Computed values

crystal & symmetry & system & theory & remark & result \\
\hline
reaction Al(CH3)3* → Al(CH3)2* + CH3* on Al-terminated γ-TiAl(110) precovered with 8.8 Cl per nm² & - & slab area 1.37 × 10⁻¹⁴ cm² per cell & optB88-vdW//rev-vdW-DF2 & the same calculation in rev-vdW-DF2 missed its lab check on clean surfaces' barriers; the surface itself rearranges; the layer rearranges into a lower form than its reference; an adsorbed state may be short-lived; the layer has a lower arrangement that the search missed; counts from the reactant's rearranged layer; the search may have missed a lower arrangement of the layer; may include a further rebuilding of the surface; the layer is metastable & forward activation barrier from the adsorbed reactant 0.47 eV \\
O$_{4}$SnZn$_{2}$ & No. 91 & erbium on the tin site, best-case growth conditions for incorporation, μ_Er = -8.26 eV and μ_Sn = -3.41 eV with the elemental standard states as zero & r²SCAN with HSE06 band edges + a polaron self-interaction correction & the guest's 4f shell is frozen; not checked against measurements & defect formation energy of the 0 charge state for E$_{F}$ at the valence band edge 2.85 eV \\
otherwise hydrogen-covered (110) surface of silicon & - & reaction SnH3* + H* → SnH2* + H2(g) (elimination from an adsorbed fragment; the group's H leaves with the other site's H) at two bonded surface atoms (Ge-SnH3 and Ge-H), simulation box cross-sectional area: 1.25 nm2 & r²SCAN+rVV10 & its k-points omit Γ, so the gap may be too wide & ε$_{HOMO}$ of the starting slab relative to the vacuum level -5.34 eV; vacuum-aligned lowest empty level of the slab before the surface reaction -3.29 eV \\
short-circuited Pt(001)/PbZr$_{0.5}$Ti$_{0.5}$O$_{3}$(001)/Pt(001) capacitor with a tetragonal P4mm film & - & 16 cation planes thick, ending in (Zr,Ti)O2 below and PbO above, ordered alloy, fcc Pt strained to fit the film, abrupt single-domain model, at the bottom electrode & TASK on r²SCAN+rVV10 geometries & the same calculation in r2SCAN+rVV10 missed its lab check; includes any change in the interface's bonding & n-type Schottky barrier for P away from the electrode relative to P toward it 0.63 eV \\
W & Pm-3n & interstitial He, another low site, He next to 4 W, 1.61 Å from the nearest ideal W site & DFT-r2SCAN & not checked against measurements & energy relative to the most stable r2SCAN site (He with 4 W neighbors) excluding zero-point energy 0.08 eV \\
Ru & No. 225 & relaxed shear on the (111) plane in the [11$\bar{2}$] direction at a fixed hydrostatic pressure of −2 GPa, stress and strain measured from equilibrium at that pressure & DFT-r2SCAN & - & strain enthalpy ΔH at shear strain γ = 1.4% 1.3 meV/atom; strain enthalpy ΔH at shear strain γ = 3.5% 7.7 meV/atom; strain enthalpy ΔH at shear strain γ = 7% 30.6 meV/atom \\
a-Ga-Zn-O (cation ratio Ga:Zn = 2:1) & - & 8 non-hydroxyl O atoms (those within 4 Å of the defect) at interstitial H (charge -1; as a hydroxyl; nearest metals Zn at 2.2 Å, Zn at 2.5 Å, Ga at 2.5 Å, Ga at 2.7 Å and Ga at 2.7 Å) & DFT-r2SCAN & not checked against measurements; a learned potential made the glass; the structure isn't a minimum in HSE06; metals trap two of the electrons; includes a lasting rearrangement of the glass; without the cell's charged background, about 0.2 eV higher per unit of positive charge & average defect-induced change in the initial-state O 1s binding energy of the same atoms -0.16 eV \\
amorphous In-Zn oxide (In:Zn = 1:2) & - & O atom (bonded to 1 In and 3 Zn; to 4 Zn without the defect; 2.74 Å from the defect) at interstitial H (charge -1; as H on metal; nearest metals Zn at 1.6 Å, In at 2.2 Å, Zn at 2.4 Å, In at 3.1 Å and Zn at 3.1 Å) & HSE06 on r²SCAN geometries & such values missed their lab check; a learned potential made the glass; usually not the lowest form at this charge & C_Q (e²qQ/h) of ¹⁷O 3.47 MHz \\
clean AlN(10$\bar{1}$0) slab & - & B atom (in B2H6; bonded to 4 H, and to Al of the surface) of reacted B2H6 (rearranged), at a coverage of 1.08/nm² & r²SCAN ΔSCF on r²SCAN+rVV10 geometries & its lab check passed, but had no case like this; other products may be lower & B 1s core-level binding energy (CLBE, from the surface's pre-adsorption vacuum level, aligned to one measured peak) 194.36 eV \\
a-In–Ga–Zn–O with cation ratio In:Ga:Zn = 1:1:4 & - & O atom (bonded to 1 In and 2 Zn; 3.03 Å from the defect) at an O vacancy holding one H (charge -1; as H on metal; the missing O was bonded to 1 In, 1 Ga and 2 Zn; nearest metals Ga at 1.9 Å, Zn at 2.1 Å, In at 2.4 Å, Zn at 2.6 Å and In at 3.3 Å) & HSE06 on r²SCAN geometries & such values missed their lab check; a learned potential made the glass; it may ionize in a larger cell; metals trap two of the electrons, and in HSE06 such forms are almost never as stable as charge +1 & C_Q (e²qQ/h) of ¹⁷O 5.84 MHz \\
bixbyite O$_{3}$Y$_{2}$ & - & aluminum on the yttrium site next to nitrogen on the oxygen site, charge 0, spin 1/2, on the Y site with 6 O at a mean 2.28 Å, about C1 symmetry, nucleus: N with 1 Al at 1.95 Å and 3 Y at 2.46 to 2.56 Å, part of the defect and with the most spin & DFT-HSE06 & - & smallest-magnitude principal value of the ¹⁴N hyperfine tensor -17.6 MHz; ¹⁴N A-tensor eigenvalue of intermediate magnitude -18.4 MHz; principal ¹⁴N hyperfine coupling constant of largest magnitude 92.7 MHz; core-polarization contribution to the ¹⁴N isotropic hyperfine coupling constant -37.7 MHz \\
gas-phase ion-pair formation e⁻ + MgCp2(NH3) → MgCp2⁻ + NH3⁺ + e⁻ & - & - & PBE0-D3(BJ)//ωB97X-D3(BJ) & not checked against measurements & thermodynamic energy threshold E$_{thr}$ at 0 K 10.63 eV \\
tetragonal SrTiO3 & I4/mcm & Al on Ti's site next to Mg on Ti's site, charge -1, atom: Al with 6 O at 1.80 to 1.95 Å, part of the defect & r²SCAN ΔSCF & such values missed their lab check, which had only other elements & Al 2p core-level binding energy shift relative to substitutional Al on the Ti site in charge state -1 0.00 eV; initial-state component of the Al 2p XPS chemical shift, referenced to aluminum substituting for titanium in the -1 charge state -0.06 eV; final-state contribution to the Al 2p core-level shift relative to Al on the Ti site in charge state -1 0.06 eV \\
α-AlF$_{3}$(01$\bar{1}$2), five-coordinated site & - & reaction Al(OiPr)* + F* + iPrOH(g) → Al(OiPr)2* + HF(g) at a top Al atom (originally bonded to 5 F), periodic surface cell, 1.92 nm² in area & RPBE//r²SCAN+rVV10 & not checked against measurements; a state may be metastable & energy of reaction for ligand uptake 1.50 eV \\
4H-SiC & P63mc & Sc on Si's site next to interstitial F, 4H polytype, charge -1, spin 1/2, on the quasi-cubic site of Si, about C1 symmetry, nucleus: F with 3 Si at 1.88 to 2.14 Å and 1 Sc at 2.11 Å, part of the defect, 2.21 Å from the atom with the most spin & r²SCAN on HSE06 geometries & this charge is never the stable one; in a test radical the isotropic part was over 25% off the all-electron value & isotropic ¹⁹F hyperfine coupling constant 48.2 MHz; anisotropic ¹⁹F hyperfine constant b (A∥ = a + 2b) 39.6 MHz \\
a single Ga adatom on monolayer MoSe2 & - & - & transition-state theory on HSE06//r²SCAN+rVV10 with r²SCAN+rVV10's prefactor & the same calculation in r2SCAN+rVV10 missed its lab check on barriers & single-path hopping rate in the most favourable direction at 25 °C 9.4e+08 s⁻¹; single-path hopping rate in the most favourable direction at 100 °C 5e+09 s⁻¹; single-path hopping rate in the most favourable direction at 250 °C 3.4e+10 s⁻¹; single-path hopping rate in the most favourable direction at 400 °C 9.9e+10 s⁻¹ \\
alpha-Al2O3 & R-3c & F on O's site next to Zr on Al's site, in its lowest form at each charge & DFT-HSE06 & the supercell may bias an open shell's anisotropy; not checked against measurements & lowest principal elastic dipole moment at charge +1 and E$_{F}$ = E$_{v}$ (positive sign: defect expands the lattice) 16.4 eV; intermediate principal double-force moment of the defect (elastic dipole, positive = expansive), charge +1, Fermi level at the top of the valence band 18.6 eV; largest eigenvalue of the defect force-dipole tensor at charge +1, with the Fermi level at the valence band edge (positive when the defect expands the lattice) 29.1 eV \\
reaction Al(CH3)3* → Al(CH3)2* + CH3* on Al/Ni-terminated NiAl(110) precovered with 3.0 Me-amd per nm² & - & 1.64 nm² cell, Me-amd: N,N'-dimethylacetamidinate & optB88-vdW//rev-vdW-DF2 & the same calculation in rev-vdW-DF2 missed its lab check on clean surfaces' barriers; the saddle has no imaginary mode on a rigid slab & forward activation barrier from the adsorbed reactant 1.33 eV; E$_{a}$ of the reverse step, with the products adsorbed apart as the reference 1.21 eV; TS energy vs. gas-phase reactant 0.72 eV \\
a-Ga-Zn-O (cation ratio Ga:Zn = 5:1) & - & Zn atom (bonded to 4 O; 2.62 Å from the defect) at interstitial H (charge -1; as a hydroxyl; nearest metals Ga at 2.5 Å, Zn at 2.6 Å, Ga at 2.7 Å, Zn at 2.8 Å and Ga at 3.0 Å) & LAK on r²SCAN geometries & such values missed their lab check; a learned potential made the glass; metals trap two of the electrons & ⁶⁷Zn quadrupole coupling constant (C_Q) -15.8 MHz \\
water attack on cluster-modeled SiO$_{2}$ (Si(OH)$_{2}$F-OSi(OH)$_{3}$) with Si-O bond rupture in aqueous solution & - & extra explicit H2O: 2, medium: pure water, mechanism: associative & ωB97M-V/SMD//B3LYP-D4 & this method missed its lab check & electronic part (gas phase) of the Gibbs activation barrier at 25 °C -43.2 kJ mol⁻¹; implicit solvation term in ΔG‡ (25 °C) 25.1 kJ mol⁻¹; zero-point correction to the Gibbs free energy barrier at 25 °C 21.6 kJ mol⁻¹; thermal enthalpy component of the free energy barrier at 25 °C -9.5 kJ mol⁻¹; contribution of the entropy of activation to ΔG‡ at 25 °C (−TΔS‡) 64.9 kJ mol⁻¹ \\
In diffusion along the Rh(111)/Ti-terminated TiN(111) coincidence interface & - & 16:13 lattice match, 13.9° rotation, strains of -0.4% and -0.4% in TiN & DFT-PBEsol & the same calculation in r2SCAN missed its lab check; an idealized interface & excess energy of In on a substitutional site over the most favorable In configuration there 0.00 eV \\
CH$_{2}$CC* → CHCC* + H* step on a θ-CuAl$_{2}$(101) slab with mixed Al/Cu termination & - & - & optB88-vdW//rev-vdW-DF2 & the same calculation in rev-vdW-DF2 missed its lab check; the surface itself rearranges; the barrier may be far too high, as the path may not begin at the reactant's lowest pose & forward activation barrier from the adsorbed reactant 1.51 eV \\
Si-site vacancy in the interface region of SiO$_{2}$ on a 4H-SiC(11$\bar{2}$0) substrate & - & in 4H-SiC, 3.8 Å from interface 1, site coordinated by 4 C & DFT-r2SCAN & one site in one model; a metastable level in HSE06; the defect moves or rebonds away from this site; the same calculation in HSE06 missed its lab check & E$_{t}$ − E$_{v}$ (+1/-1), 4H-SiC 1.43 eV \\
MoP & P-6m2 & dissolved Y, rich limits set by the pure elements or spontaneous vacancies, ignoring other compounds & RPBE on r²SCAN geometries & the same calculation in r2SCAN missed its lab check; this route is in doubt & Q (V_Mo mechanism, equilibrium, Mo-rich, from the most stable site) 5.65 eV; equilibrium E$_{a}$ for Mo-vacancy-assisted diffusion from the ground-state site, P-rich 4.40 eV \\